When a surface Si atom (bonded to 3 N, and to C of the adsorbate; 0.2 Å below the adsorbate-free surface's top heavy atom; Si-N 1.62 to 1.88 Å, Si-adsorbate C 1.92 Å) beside reacted SiMe3(NMe2) (split into C4H11NSi (on N and Si), H (on N) and CH3 (on Si)) on bare (0001) face of beta-Si3N4 (coverage 0.67 per nm²) is calculated with r2SCAN ΔSCF on r2SCAN+rVV10 geometries (remark: its lab check passed, but had no case like this; the surface is metastable, as it has a lower form; other products may be lower), the Si 2p3/2 binding energy (referenced to the vacuum level of the adsorbate-free surface, calibrated to one measured line) is 106.23 eV, the Si 2p3/2 CLS relative to the substrate component is -0.58 eV, the Si 2p3/2 BE shift from the substrate line (initial-state part only) is -0.50 eV and the final-state contribution to the Si 2p3/2 core-level shift relative to the substrate peak is -0.08 eV.
When a surface Si atom (bonded to 3 O, and to O of the adsorbate; 1.5 Å below the adsorbate-free surface's top heavy atom) beside reacted MeSO3H (split into CH3O3S (on Si) and H (on O)) on dried amorphous SiO2, with strained, exposed Si and 1.4 free OH per nm² (coverage 0.69 per nm²) is calculated with r2SCAN ΔSCF on r2SCAN+rVV10 geometries (remark: its lab check passed, but had no case like this; one small patch, and a learned potential made the glass; the surface is metastable, as it has a lower form; other products may be lower), the Si 2p3/2 binding energy (referenced to the vacuum level of the adsorbate-free surface, calibrated to one measured line) is 109.36 eV, the Si 2p3/2 CLS relative to the substrate component is 0.55 eV, the Si 2p3/2 BE shift from the substrate line (initial-state part only) is 0.53 eV and the final-state contribution to the Si 2p3/2 core-level shift relative to the substrate peak is 0.02 eV.
We ran PBEsol ΔSCF on r2SCAN+rVV10 geometries on a surface Si atom (bonded to 3 Si, and to O of the adsorbate; 0.4 Å below the adsorbate-free surface's top heavy atom) beside intact adsorbed Si(OEt)4 on clean Si(100)-p(2×2) with buckled dimers (coverage 0.85 per nm²) (remark: its lab check passed, but had no case like this; at best metastable, as a reacted form is lower) and found that its Si 2p3/2 binding energy (referenced to the vacuum level of the adsorbate-free surface, calibrated to one measured line) is 105.30 eV and its Si 2p3/2 CLS relative to the substrate component is 0.96 eV.
We ran PBEsol ΔSCF on r2SCAN+rVV10 geometries on a Si atom (bonded to 3 H and Cl) of intact adsorbed SiH3Cl on clean RuAl(110) (coverage 1.00 per nm²) (remark: its lab check passed, but had no case like this; at best metastable, as a reacted form is lower) and found that its binding energy Eb of the silicon 2p3/2 level with respect to the Fermi energy after calibration to one experimental line is 101.43 eV.